HfS2:Ta (space group P-3m1) with Ta substituting 11.1% of Hf, [Ta_Hf] = 1.7×10²¹ cm⁻³, bulk layered host at its undoped r2SCAN+rVV10 lattice constants, regularly spaced neutral dopants, without spin-orbit effects; LAK on r2SCAN+rVV10 geometries (remark: not checked against measurements); rigid-band Fermi level above the CBM of the pristine host at the same electron density: 0.179 eV; Fermi-level density of states N(EF) for the same number of electrons in rigid host bands: 1.6e+22 per eV per cm³
heavily arsenic-doped SnO2 (P42/mnm) with 2.08% tin-site substitution (5.7×10²⁰ cm⁻³), periodic dopants in the neutral charge state, lattice vectors of the r2SCAN-relaxed undoped host, spin-orbit effects omitted; LAK on r2SCAN geometries (remark: not checked against measurements); rigid-band Fermi level above the CBM of the pristine host at the same electron density: 0.861 eV; Fermi-level density of states N(EF) for the same number of electrons in rigid host bands: 1.2e+21 per eV per cm³
InSb (space group F-43m) doped with 4.5×10²⁰ cm⁻³ Si occupying 3.12% of the In sublattice, periodically arranged neutral impurities, cell dimensions from r2SCAN+rVV10 for the undoped crystal, no spin-orbit interaction; DFT-r2SCAN (remark: not checked against measurements; the Fermi level is uncertain; the doped cell's gap is inverted; the sampled k-points may miss some valleys); EF − EC: 1.004 eV
MoS2 (2H polytype, P63/mmc) containing 7.7×10²⁰ Re atoms per cm³ on 4.17% of its Mo lattice sites, bulk layered host at its undoped r2SCAN+rVV10 lattice constants, regularly spaced neutral dopants, without spin-orbit effects; TASK on r2SCAN+rVV10 geometries (remark: not checked against measurements; the sampled k-points may miss some valleys); EF − E_CBM of the pure host at equal electron concentration with a homogeneous compensating background charge: 0.035 eV
Zn2SnO4 (P4122) with Ta on 6.25% of the Sn sites (7.7×10²⁰ cm⁻³), periodic array of neutral dopants, at the undoped r2SCAN lattice, no spin-orbit coupling; DFT-r2SCAN (remark: not checked against measurements); EF − EC: 0.940 eV
cubic BN (F-43m) doped with O on 1.56% of the N sites (1.3×10²¹ cm⁻³), periodic dopants in the neutral charge state, lattice vectors of the r2SCAN-relaxed undoped host, spin-orbit effects omitted; HSE06 on r2SCAN geometries (remark: not checked against measurements); rigid-band Fermi level above the CBM of the pristine host at the same electron density: 0.494 eV; Fermi-level density of states N(EF) for the same number of electrons in rigid host bands: 4.2e+21 per eV per cm³
zinc-blende SiC (3C, F-43m) with 3.12% Se substitution on the C sublattice (1.5×10²¹ dopants/cm³), periodic dopants in the neutral charge state, lattice vectors of the r2SCAN-relaxed undoped host, spin-orbit effects omitted; DFT-r2SCAN (remark: not checked against measurements); rigid-band Fermi level above the CBM of the pristine host at the same electron density: 0.960 eV; Fermi-level density of states N(EF) for the same number of electrons in rigid host bands: 5.6e+21 per eV per cm³
Si3Ge (P-4m2) doped with arsenic to 3.8×10²⁰ cm⁻³ (1.04% of the silicon sites), ordered alloy, periodic neutral dopants, site beside 2 Si and 2 Ge, undoped r2SCAN lattice, site symmetry mm2, no SOC; TASK on r2SCAN geometries (remark: not checked against measurements; another form is close in energy, and other methods may prefer it; the sampled k-points may miss some valleys); EF − E_CBM of the pure host at equal electron concentration with a homogeneous compensating background charge: 0.350 eV